First-principles data

ScPtRhIn in F-43m by GGA-PBEsol (remark: doubtful: the cell is unstable against strain in DFT) -> single-crystal elastic constant C11 131.0 GPa, single-crystal elastic constant C12 182.1 GPa, single-crystal elastic constant C44 82.14 GPa
Fr2Na3Br2Cl3 in No. 8 by r²SCAN -> conduction-band effective mass 0.36 m0